DFT results

Q: What does r²SCAN with a full core hole give for an O atom (neighbours In at 2.06 Å (which has 5 O), In at 2.08 Å (4 O), In at 2.09 Å (5 O)) in amorphous In-Zn oxide (In:Zn = 1:2) (defect-free, quenched sample 2, 1 eV broadening, energy scale calibrated to ZnO's measured peak) (remark: such values missed their lab check; a learned potential made the glass)?
A: The onset of the O K-edge absorption (where the cross-section reaches 0.25 Mb) is 531.56 eV, the centroid of the O K-edge absorption (over 528 to 548 eV) is 538.19 eV, the peak energy of the O K-edge absorption (1st of 2 peaks) is 533.2 eV and the peak energy of the O K-edge absorption (2nd of 2 peaks) is 537.1 eV.

Q: What does r²SCAN with half a core hole give for an O atom (neighbours Zn at 1.85 Å (which has 3 O), Zn at 1.93 Å (4 O), In at 2.04 Å (4 O); 2.91 Å from the defect) at an O vacancy (charge 0; the missing O was bonded to 1 In and 1 Ga; nearest metals In at 1.6 Å, Ga at 1.6 Å, In at 3.2 Å, Zn at 3.6 Å and Ga at 3.8 Å) in a-InGaZnO4 (low density, 4.75 g/cc) (broadened by 1 eV, energy scale aligned to the experimental peak of ZnO) (remark: such values missed their lab check; a learned potential made the glass)?
A: The onset of the O K-edge absorption (where the cross-section reaches 0.25 Mb) is 531.82 eV, the centroid of the O K-edge absorption (over 528 to 548 eV) is 538.59 eV, the peak energy of the O K-edge absorption (1st of 3 peaks) is 534.4 eV, the peak energy of the O K-edge absorption (2nd of 3 peaks) is 537.2 eV and the peak energy of the O K-edge absorption (3rd of 3 peaks) is 543.5 eV.

Task: estimate the r²SCAN with a full core hole result for an O atom (neighbours Ga at 1.86 Å (which has 4 O), Zn at 1.95 Å (4 O), Zn at 1.97 Å (4 O), In at 2.32 Å (6 O)) in amorphous mixed oxide of indium, gallium and zinc in the atomic proportions 1:3:2 (quenched structure 7, no defects, broadening of 1 eV, energy axis shifted so the ZnO peak matches experiment) (remark: such values missed their lab check; a learned potential made the glass).
Answer: onset of the O K-edge absorption (where the cross-section reaches 0.25 Mb) 533.00 eV, centroid of the O K-edge absorption (over 528 to 548 eV) 538.68 eV, peak energy of the O K-edge absorption (1st of 3 peaks) 535.3 eV, peak energy of the O K-edge absorption (2nd of 3 peaks) 538.1 eV and peak energy of the O K-edge absorption (3rd of 3 peaks) 544.2 eV

Q: What does LAK with a full core hole on r²SCAN geometries give for an O atom (neighbours In at 2.03 Å (which has 6 O), In at 2.04 Å (5 O), In at 2.10 Å (5 O)) in a-InZnO (In:Zn = 5:1) (quenched structure 3, no defects, broadening of 1 eV, energy axis shifted so the ZnO peak matches experiment) (remark: such values missed their lab check; a learned potential made the glass)?
A: The onset of the O K-edge absorption (where the cross-section reaches 0.25 Mb) is 531.47 eV, the centroid of the O K-edge absorption (over 528 to 548 eV) is 538.46 eV, the peak energy of the O K-edge absorption (1st of 3 peaks) is 536.1 eV, the peak energy of the O K-edge absorption (2nd of 3 peaks) is 537.7 eV and the peak energy of the O K-edge absorption (3rd of 3 peaks) is 546.5 eV.

Task: estimate the r²SCAN with a full core hole result for the O atom (of those within 4 Å) whose 1s level changes most at an O vacancy (charge +2) in amorphous form of Ga2O3 (remark: such values missed their lab check; a learned potential made the glass; some sites aren't minima in HSE06; some sites include a lasting rearrangement of the glass).
Answer: onset of the O K-edge absorption (where the cross-section reaches 0.25 Mb, with 1 eV broadening, calibrated to ZnO's measured peak, mean over 39 sites) 532.61 eV, onset of the O K-edge absorption (where the cross-section reaches 0.25 Mb, with 1 eV broadening, calibrated to ZnO's measured peak, lowest of 39 sites) 530.46 eV, onset of the O K-edge absorption (where the cross-section reaches 0.25 Mb, with 1 eV broadening, calibrated to ZnO's measured peak, highest of 39 sites) 533.46 eV, scatter (1σ) of the onset of the O K-edge absorption (over 39 sites) 0.55 eV, onset of the O K-edge absorption (where the cross-section reaches 0.25 Mb, with 1 eV broadening, calibrated to ZnO's measured peak, mean over the 34 sites where it's bonded to 3 Ga) 532.73 eV and onset of the O K-edge absorption (where the cross-section reaches 0.25 Mb, with 1 eV broadening, calibrated to ZnO's measured peak, mean over the 3 sites where it's bonded to 4 Ga) 532.35 eV

Q: What does r²SCAN with half a core hole give for an O atom (of a hydroxyl; neighbours In at 2.16 Å (which has 6 O), In at 2.22 Å (5 O), In at 2.46 Å (6 O); H at 0.970 Å; 0.97 Å from the defect) at interstitial H (charge +1; as a hydroxyl; nearest metals In at 2.5 Å, In at 2.6 Å, In at 2.6 Å, In at 2.8 Å and In at 3.1 Å) in amorphous In-Ga-Zn oxide (In:Ga:Zn = 10:1:1) (1 eV broadening, energy scale calibrated to ZnO's measured peak) (remark: such values missed their lab check; a learned potential made the glass; includes a lasting rearrangement of the glass)?
A: The onset of the O K-edge absorption (where the cross-section reaches 0.25 Mb) is 533.14 eV, the centroid of the O K-edge absorption (over 528 to 548 eV) is 539.90 eV, the peak energy of the O K-edge absorption (1st of 3 peaks) is 535.5 eV, the peak energy of the O K-edge absorption (2nd of 3 peaks) is 539.7 eV and the peak energy of the O K-edge absorption (3rd of 3 peaks) is 541.5 eV.

Task: estimate the r²SCAN with half a core hole result for an O atom (neighbours Ga at 1.85 Å (which has 4 O), Ga at 1.98 Å (5 O), In at 2.20 Å (6 O), Zn at 2.24 Å (5 O)) in amorphous mixed oxide of indium, gallium and zinc in the atomic proportions 1:4:1 (quenched structure 3, no defects, broadening of 1 eV, energy axis shifted so the ZnO peak matches experiment) (remark: such values missed their lab check; a learned potential made the glass).
Answer: onset of the O K-edge absorption (where the cross-section reaches 0.25 Mb) 532.98 eV, centroid of the O K-edge absorption (over 528 to 548 eV) 538.86 eV, peak energy of the O K-edge absorption (1st of 3 peaks) 536.0 eV, peak energy of the O K-edge absorption (2nd of 3 peaks) 538.8 eV and peak energy of the O K-edge absorption (3rd of 3 peaks) 546.1 eV

Task: estimate the LAK with a full core hole on r²SCAN geometries result for an O atom (of a hydroxyl; neighbours In at 2.13 Å (which has 5 O), In at 2.14 Å (6 O); H at 0.977 Å; 0.98 Å from the defect) at interstitial H (charge +1; as a hydroxyl; nearest metals In at 2.6 Å, In at 2.8 Å, In at 2.8 Å, Ga at 3.3 Å and In at 3.6 Å) in a-InGaO (In:Ga = 2:1) (broadened by 1 eV, energy scale aligned to the experimental peak of ZnO) (remark: such values missed their lab check; a learned potential made the glass).
Answer: onset of the O K-edge absorption (where the cross-section reaches 0.25 Mb) 532.62 eV, centroid of the O K-edge absorption (over 528 to 548 eV) 539.32 eV, peak energy of the O K-edge absorption (1st of 4 peaks) 533.7 eV, peak energy of the O K-edge absorption (2nd of 4 peaks) 536.4 eV, peak energy of the O K-edge absorption (3rd of 4 peaks) 539.3 eV and peak energy of the O K-edge absorption (4th of 4 peaks) 547.3 eV

Task: estimate the r²SCAN with a full core hole result for an O atom (neighbours Ga at 1.83 Å (which has 5 O), Ga at 1.85 Å (4 O), Zn at 1.99 Å (4 O)) in a-GaZnO (Ga:Zn = 2:1) (quenched structure 4, no defects, broadening of 1 eV, energy axis shifted so the ZnO peak matches experiment) (remark: such values missed their lab check; a learned potential made the glass).
Answer: onset of the O K-edge absorption (where the cross-section reaches 0.25 Mb) 532.22 eV, centroid of the O K-edge absorption (over 528 to 548 eV) 539.05 eV, peak energy of the O K-edge absorption (1st of 3 peaks) 533.5 eV, peak energy of the O K-edge absorption (2nd of 3 peaks) 538.5 eV and peak energy of the O K-edge absorption (3rd of 3 peaks) 543.7 eV

Q: What does r²SCAN with half a core hole give for an O atom (neighbours Ga at 1.86 Å (which has 4 O), Zn at 1.93 Å (4 O), In at 2.13 Å (3 O); 2.64 Å from the defect) at an O vacancy (charge 0; the missing O was bonded to 1 In and 2 Zn; nearest metals Zn at 1.6 Å, Zn at 1.7 Å, In at 1.8 Å, Zn at 2.8 Å and In at 3.0 Å) in amorphous mixed oxide of indium, gallium and zinc in the atomic proportions 1:1:4 (broadened by 1 eV, energy scale aligned to the experimental peak of ZnO) (remark: such values missed their lab check; a learned potential made the glass)?
A: The onset of the O K-edge absorption (where the cross-section reaches 0.25 Mb) is 531.57 eV, the centroid of the O K-edge absorption (over 528 to 548 eV) is 538.58 eV, the peak energy of the O K-edge absorption (1st of 2 peaks) is 536.5 eV and the peak energy of the O K-edge absorption (2nd of 2 peaks) is 543.5 eV.

Task: estimate the LAK with a full core hole on r²SCAN geometries result for an O atom (neighbours Zn at 1.90 Å (which has 4 O), Zn at 1.92 Å (4 O), Zn at 2.01 Å (4 O), Zn at 2.06 Å (5 O)) in a-InZnO (In:Zn = 1:3) (quenched structure 5, no defects, broadening of 1 eV, energy axis shifted so the ZnO peak matches experiment) (remark: such values missed their lab check; a learned potential made the glass).
Answer: onset of the O K-edge absorption (where the cross-section reaches 0.25 Mb) 531.96 eV, centroid of the O K-edge absorption (over 528 to 548 eV) 538.91 eV, peak energy of the O K-edge absorption (1st of 3 peaks) 534.3 eV, peak energy of the O K-edge absorption (2nd of 3 peaks) 542.2 eV and peak energy of the O K-edge absorption (3rd of 3 peaks) 544.8 eV

Task: estimate the LAK with a full core hole on r²SCAN geometries result for an O atom (of a hydroxyl; neighbours In at 2.19 Å (which has 5 O), In at 2.27 Å (6 O), In at 2.29 Å (6 O); H at 0.987 Å; 0.99 Å from the defect) at interstitial H (charge +1; as a hydroxyl; nearest metals In at 2.6 Å, In at 2.7 Å, In at 2.8 Å, Zn at 3.0 Å and In at 3.1 Å) in a-InZnO (In:Zn = 1:1) (broadened by 1 eV, energy scale aligned to the experimental peak of ZnO) (remark: such values missed their lab check; a learned potential made the glass).
Answer: onset of the O K-edge absorption (where the cross-section reaches 0.25 Mb) 533.11 eV, centroid of the O K-edge absorption (over 528 to 548 eV) 539.45 eV, peak energy of the O K-edge absorption (1st of 3 peaks) 534.7 eV, peak energy of the O K-edge absorption (2nd of 3 peaks) 536.8 eV and peak energy of the O K-edge absorption (3rd of 3 peaks) 540.9 eV

Q: What does r²SCAN with half a core hole give for an O atom (neighbours Ga at 1.82 Å (which has 5 O), Ga at 1.85 Å (5 O)) in a-InGaO (In:Ga = 1:5) (quenched structure 5, no defects, broadening of 1 eV, energy axis shifted so the ZnO peak matches experiment) (remark: such values missed their lab check; a learned potential made the glass)?
A: The onset of the O K-edge absorption (where the cross-section reaches 0.25 Mb) is 532.18 eV, the centroid of the O K-edge absorption (over 528 to 548 eV) is 539.08 eV, the peak energy of the O K-edge absorption (1st of 3 peaks) is 534.8 eV, the peak energy of the O K-edge absorption (2nd of 3 peaks) is 539.1 eV and the peak energy of the O K-edge absorption (3rd of 3 peaks) is 545.0 eV.

Q: What does LAK with a full core hole on r²SCAN geometries give for an O atom (neighbours Ga at 1.80 Å (which has 4 O), In at 2.09 Å (6 O), In at 2.19 Å (5 O)) in amorphous mixed oxide of indium, gallium and zinc in the atomic proportions 2:1:1 (quenched structure 7, no defects, broadening of 1 eV, energy axis shifted so the ZnO peak matches experiment) (remark: such values missed their lab check; a learned potential made the glass)?
A: The onset of the O K-edge absorption (where the cross-section reaches 0.25 Mb) is 532.07 eV, the centroid of the O K-edge absorption (over 528 to 548 eV) is 538.54 eV, the peak energy of the O K-edge absorption (1st of 3 peaks) is 533.7 eV, the peak energy of the O K-edge absorption (2nd of 3 peaks) is 537.0 eV and the peak energy of the O K-edge absorption (3rd of 3 peaks) is 540.5 eV.

Q: What does LAK with a full core hole on r²SCAN geometries give for an O atom (neighbours Ga at 1.89 Å (which has 4 O), Ga at 1.93 Å (4 O), Ga at 1.94 Å (4 O); 2.34 Å from the defect) at an O vacancy (charge 0; the missing O was bonded to 2 In and 2 Ga; nearest metals In at 2.0 Å, Ga at 2.0 Å, Ga at 2.4 Å, In at 2.9 Å and In at 3.4 Å) in amorphous In-Ga oxide (In:Ga = 1:1) (1 eV broadening, energy scale calibrated to ZnO's measured peak) (remark: such values missed their lab check; a learned potential made the glass)?
A: The onset of the O K-edge absorption (where the cross-section reaches 0.25 Mb) is 532.42 eV, the centroid of the O K-edge absorption (over 528 to 548 eV) is 538.39 eV, the peak energy of the O K-edge absorption (1st of 3 peaks) is 534.5 eV, the peak energy of the O K-edge absorption (2nd of 3 peaks) is 537.7 eV and the peak energy of the O K-edge absorption (3rd of 3 peaks) is 542.1 eV.

Q: What does r²SCAN with a full core hole give for a random O atom in amorphous In-Zn oxide (In:Zn = 1:5) (defect-free) (remark: such values missed their lab check; a learned potential made the glass)?
A: The onset of the O K-edge absorption (where the cross-section reaches 0.25 Mb, with 1 eV broadening, calibrated to ZnO's measured peak, mean over the 20 sites where it's bonded to 1 In and 3 Zn) is 531.82 eV, the onset of the O K-edge absorption (where the cross-section reaches 0.25 Mb, with 1 eV broadening, calibrated to ZnO's measured peak, mean over the 16 sites where it's bonded to 4 Zn) is 532.06 eV, the centroid of the O K-edge absorption (over 528 to 548 eV, with 1 eV broadening, calibrated to ZnO's measured peak, mean over 48 sites) is 538.57 eV, the centroid of the O K-edge absorption (over 528 to 548 eV, with 1 eV broadening, calibrated to ZnO's measured peak, lowest of 48 sites) is 538.07 eV, the centroid of the O K-edge absorption (over 528 to 548 eV, with 1 eV broadening, calibrated to ZnO's measured peak, highest of 48 sites) is 538.96 eV and the scatter (1σ) of the centroid of the O K-edge absorption (over 48 sites) is 0.20 eV.

Task: estimate the LAK with a full core hole on r²SCAN geometries result for an O atom (neighbours Zn at 1.99 Å (which has 4 O), In at 2.18 Å (4 O), In at 2.24 Å (5 O), In at 2.31 Å (6 O)) in amorphous mixed oxide of indium, gallium and zinc in the atomic proportions 2:1:2 (quenched structure 6, no defects, broadening of 1 eV, energy axis shifted so the ZnO peak matches experiment) (remark: such values missed their lab check; a learned potential made the glass).
Answer: onset of the O K-edge absorption (where the cross-section reaches 0.25 Mb) 531.74 eV, centroid of the O K-edge absorption (over 528 to 548 eV) 537.97 eV, peak energy of the O K-edge absorption (1st of 2 peaks) 533.2 eV and peak energy of the O K-edge absorption (2nd of 2 peaks) 535.7 eV

Task: estimate the r²SCAN with half a core hole result for an O atom (neighbours In at 2.07 Å (which has 5 O), In at 2.08 Å (6 O), In at 2.14 Å (6 O), Zn at 2.20 Å (5 O)) in a-InZnO (In:Zn = 2:1) (quenched structure 8, no defects, broadening of 1 eV, energy axis shifted so the ZnO peak matches experiment) (remark: such values missed their lab check; a learned potential made the glass).
Answer: onset of the O K-edge absorption (where the cross-section reaches 0.25 Mb) 531.54 eV, centroid of the O K-edge absorption (over 528 to 548 eV) 538.65 eV, peak energy of the O K-edge absorption (1st of 3 peaks) 533.1 eV, peak energy of the O K-edge absorption (2nd of 3 peaks) 537.2 eV and peak energy of the O K-edge absorption (3rd of 3 peaks) 539.7 eV

Task: estimate the LAK with a full core hole on r²SCAN geometries result for an O atom (neighbours In at 2.09 Å (which has 6 O), In at 2.16 Å (5 O), In at 2.19 Å (5 O), In at 2.26 Å (6 O)) in amorphous form of In2O3 (quenched structure 7, no defects, broadening of 1 eV, energy axis shifted so the ZnO peak matches experiment) (remark: such values missed their lab check; a learned potential made the glass).
Answer: onset of the O K-edge absorption (where the cross-section reaches 0.25 Mb) 531.59 eV, centroid of the O K-edge absorption (over 528 to 548 eV) 538.49 eV, peak energy of the O K-edge absorption (1st of 2 peaks) 533.4 eV and peak energy of the O K-edge absorption (2nd of 2 peaks) 537.8 eV

Task: estimate the LAK with a full core hole on r²SCAN geometries result for an O atom (neighbours Ga at 1.93 Å (which has 6 O), Ga at 1.94 Å (5 O), In at 2.04 Å (5 O)) in a-InGaO (In:Ga = 3:1) (quenched structure 5, no defects, broadening of 1 eV, energy axis shifted so the ZnO peak matches experiment) (remark: such values missed their lab check; a learned potential made the glass).
Answer: onset of the O K-edge absorption (where the cross-section reaches 0.25 Mb) 531.88 eV, centroid of the O K-edge absorption (over 528 to 548 eV) 538.70 eV, peak energy of the O K-edge absorption (1st of 2 peaks) 534.5 eV and peak energy of the O K-edge absorption (2nd of 2 peaks) 539.5 eV

Task: estimate the LAK with a full core hole on r²SCAN geometries result for an O atom (neighbours Ga at 1.86 Å (which has 4 O), Ga at 1.91 Å (4 O), In at 2.13 Å (5 O)) in amorphous In-Ga-Zn oxide (In:Ga:Zn = 2:3:1) (defect-free, quenched sample 7, rearranged to a lower form, 1 eV broadening, energy scale calibrated to ZnO's measured peak) (remark: such values missed their lab check; a learned potential made the glass).
Answer: onset of the O K-edge absorption (where the cross-section reaches 0.25 Mb) 532.66 eV, centroid of the O K-edge absorption (over 528 to 548 eV) 538.46 eV, peak energy of the O K-edge absorption (1st of 2 peaks) 534.5 eV and peak energy of the O K-edge absorption (2nd of 2 peaks) 547.0 eV

Task: estimate the r²SCAN with half a core hole result for an O atom (neighbours Ga at 1.83 Å (which has 4 O), Zn at 1.94 Å (4 O), Zn at 2.01 Å (5 O); 1.5 Å from the defect) at an O vacancy (charge +2; the missing O was bonded to 4 Zn; nearest metals Zn at 1.8 Å, Zn at 2.1 Å, Zn at 2.4 Å, Zn at 2.5 Å and Ga at 3.0 Å) in a-GaZnO (Ga:Zn = 1:1) (broadened by 1 eV, energy scale aligned to the experimental peak of ZnO) (remark: such values missed their lab check; a learned potential made the glass).
Answer: onset of the O K-edge absorption (where the cross-section reaches 0.25 Mb) 531.69 eV, centroid of the O K-edge absorption (over 528 to 548 eV) 538.98 eV, peak energy of the O K-edge absorption (1st of 4 peaks) 534.9 eV, peak energy of the O K-edge absorption (2nd of 4 peaks) 537.1 eV, peak energy of the O K-edge absorption (3rd of 4 peaks) 542.6 eV and peak energy of the O K-edge absorption (4th of 4 peaks) 545.5 eV

Task: estimate the r²SCAN with a full core hole result for an O atom (neighbours Ga at 1.77 Å (which has 4 O), Ga at 1.79 Å (4 O); 2.09 Å from the defect) at an O vacancy (charge +2; the missing O was bonded to 3 Ga; nearest metals Ga at 1.6 Å, Ga at 2.2 Å, Ga at 2.6 Å, Ga at 3.3 Å and Ga at 3.4 Å) in a-GaZnO (Ga:Zn = 5:1) (broadened by 1 eV, energy scale aligned to the experimental peak of ZnO) (remark: such values missed their lab check; a learned potential made the glass; includes a lasting rearrangement of the glass).
Answer: onset of the O K-edge absorption (where the cross-section reaches 0.25 Mb) 531.54 eV, centroid of the O K-edge absorption (over 528 to 548 eV) 538.32 eV and peak energy of the O K-edge absorption (the only peak) 534.2 eV

Q: What does r²SCAN with a full core hole give for an O atom (neighbours Ga at 1.88 Å (which has 4 O), In at 2.18 Å (5 O), In at 2.25 Å (4 O), In at 2.34 Å (5 O); 2.6 Å from the defect) at an O vacancy (charge 0; the missing O was bonded to 3 In; nearest metals In at 1.9 Å, In at 2.0 Å, In at 2.6 Å, Ga at 2.7 Å and Ga at 3.2 Å) in amorphous mixed oxide of indium, gallium and zinc in the atomic proportions 2:1:3 (broadened by 1 eV, energy scale aligned to the experimental peak of ZnO) (remark: such values missed their lab check; a learned potential made the glass)?
A: The onset of the O K-edge absorption (where the cross-section reaches 0.25 Mb) is 531.46 eV, the centroid of the O K-edge absorption (over 528 to 548 eV) is 538.36 eV, the peak energy of the O K-edge absorption (1st of 4 peaks) is 533.3 eV, the peak energy of the O K-edge absorption (2nd of 4 peaks) is 536.2 eV, the peak energy of the O K-edge absorption (3rd of 4 peaks) is 539.4 eV and the peak energy of the O K-edge absorption (4th of 4 peaks) is 545.7 eV.

Task: estimate the r²SCAN with half a core hole result for an O atom (neighbours Ga at 1.89 Å (which has 4 O), Ga at 1.90 Å (4 O), Zn at 2.07 Å (4 O)) in amorphous Ga-Zn oxide (Ga:Zn = 1:2) (defect-free, quenched sample 7, 1 eV broadening, energy scale calibrated to ZnO's measured peak) (remark: such values missed their lab check; a learned potential made the glass).
Answer: onset of the O K-edge absorption (where the cross-section reaches 0.25 Mb) 532.42 eV, centroid of the O K-edge absorption (over 528 to 548 eV) 538.81 eV, peak energy of the O K-edge absorption (1st of 4 peaks) 535.5 eV, peak energy of the O K-edge absorption (2nd of 4 peaks) 537.4 eV, peak energy of the O K-edge absorption (3rd of 4 peaks) 539.4 eV and peak energy of the O K-edge absorption (4th of 4 peaks) 546.8 eV

Task: estimate the LAK with a full core hole on r²SCAN geometries result for an O atom (neighbours Ga at 1.81 Å (which has 4 O), Ga at 1.83 Å (4 O), In at 2.21 Å (5 O)) in amorphous In-Ga oxide (In:Ga = 1:2) (defect-free, quenched sample 3, 1 eV broadening, energy scale calibrated to ZnO's measured peak) (remark: such values missed their lab check; a learned potential made the glass).
Answer: onset of the O K-edge absorption (where the cross-section reaches 0.25 Mb) 532.82 eV, centroid of the O K-edge absorption (over 528 to 548 eV) 538.60 eV, peak energy of the O K-edge absorption (1st of 2 peaks) 534.5 eV and peak energy of the O K-edge absorption (2nd of 2 peaks) 539.6 eV

Q: What does r²SCAN with half a core hole give for an O atom (neighbours Ga at 1.81 Å (which has 4 O), Zn at 1.95 Å (4 O), In at 2.05 Å (5 O)) in amorphous mixed oxide of indium, gallium and zinc in the atomic proportions 1:1:2 (quenched structure 6, no defects, broadening of 1 eV, energy axis shifted so the ZnO peak matches experiment) (remark: such values missed their lab check; a learned potential made the glass)?
A: The onset of the O K-edge absorption (where the cross-section reaches 0.25 Mb) is 531.76 eV, the centroid of the O K-edge absorption (over 528 to 548 eV) is 539.32 eV, the peak energy of the O K-edge absorption (1st of 3 peaks) is 533.2 eV, the peak energy of the O K-edge absorption (2nd of 3 peaks) is 537.7 eV and the peak energy of the O K-edge absorption (3rd of 3 peaks) is 540.0 eV.